Simulation summary

Crystal & Space group & Case & Functional & Mean atomic volume [A^3/atom] \\
\hline
intermetallic HfCoGa$_{5}$ & P4/mmm & ε$_{biax}$ = +1% in the (001) plane & DFT (PBE) & 16.6 \\
BaSrHfSnO6 & P42/mmc & -3% biaxial strain in the (001) plane & DFT (PBEsol) & 13.3 \\